First-principles data

Measurements on SnS2 (P-3m1) find an ionisation energy of 6.44 eV (single crystal, 300 K, slight surface contamination, possible band bending, XPS). PBE+D3(BJ) predicts that a 2D slab of 4H-tin disulfide (4-layer slab) (remark: doubtful) has an ionisation energy of 6.61 eV. HSE06@PBE predicts that a (010) thin film of Ga2AlP3 (t_film ≈ 12 Å, surface ∥ parent {110}_cubic) has an electron affinity (EA) of 4.08 eV.